First-principles data

In$_{3}$AlSb$_{3}$As (space group Cm) / DFT-LDA (remark: doubtful: the gap is so narrow that the bands may be crossed or inverted) / theoretical smallest direct gap 0.075 eV
Mg$_{2}$ZnCo$_{2}$O$_{5}$ (space group Imm2) / r²SCAN+rVV10 / energy of formation -1.90 eV per atom